Simulation summary

Te2Se, neutral Se-on-Te antisite (3-fold site) in a sheet, 48-atom cell / HISS (remark: doubtful) / ionization potential (IP) 6.17 eV
Rb3BAs2 in C2/c, (110) surface, 19.5 Å film / PBEsol+D3 / ionization potential (IP) 2.34 eV
tetragonal Ra₂GeO₄ in I4/mmm, #139, (001)-oriented surface, 13.3 Å film / HSE / ionization potential (IP) 3.56 eV
monoclinic Al₂B₂N₃As in Cm, #8, (010)-oriented surface, 4.0 Å film / r²SCAN (remark: doubtful: a label or description may not fit the structure that was computed) / ionization potential (IP) 4.53 eV